Calculated properties

NiCu9Al2 (P-3m1), at p = 2.5 GPa; LDA (VWN); DOS within ~0.4 eV of EF: 0.367 states/eV per atom
TiV2NbO8 (Cmmm), uniaxial [100] strain of -0.5%; DFT (PBE); DOS within ~0.4 eV of EF: 0.449 states/eV per atom; spin polarization near EF: 91.79 %; largest atomic spin magnetic moment: 1.353 μB; elastic strain energy: 0.401 meV per atom; uniaxial stress σ (positive in tension): -2.139 GPa
Ti2NbCo8Cu (Pmm2), +1% equibiaxial strain in (001); DFT (PBEsol); DOS within ~0.4 eV of EF: 1.366 states/eV per atom; elastic strain energy: 2.585 meV per atom; average of the two in-plane principal stresses (tension taken as positive): 3.585 GPa
Ta2Nb2CuAgAl10 (I4/mmm), +2% equibiaxial strain in (001); PW91 (remark: doubtful: the average over energy may be far from the value at the Fermi level itself, and can even change the other way); DOS within ~0.4 eV of EF: 0.605 states/eV per atom
Mn2GaAlSn2 (P4mm), spins alternating (001) planes; LAK; DOS within ~0.4 eV of EF: 0.445 states/eV per atom; largest atomic spin magnetic moment: 3.418 μB
BaSr2Ru3O9 (P4/mmm), +1.6% biaxial strain in the (100) plane, other dimensions held; DFT (PBEsol); DOS within ~0.4 eV of EF: 0.584 states/eV per atom; spin polarization near EF: -0.23 %; largest atomic spin magnetic moment: 1.395 μB; elastic strain energy: 6.715 meV per atom; average of the two in-plane principal stresses (tension taken as positive): 5.569 GPa
W3VS7Se (P3m1), -2.4% equibiaxial strain in (0001); PBE+D3(BJ); DOS within ~0.4 eV of EF: 0.211 states/eV per atom; spin polarization near EF: -12.22 %; largest atomic spin magnetic moment: 0.472 μB; elastic strain energy: 18.68 meV per atom; average of the two in-plane principal stresses (tension taken as positive): -7.242 GPa
ordered CuS0.5Te0.5 (Cm), cell parameters taken from Mn2STe; DFT (PBEsol); DOS within ~0.4 eV of EF: 0.769 states/eV per atom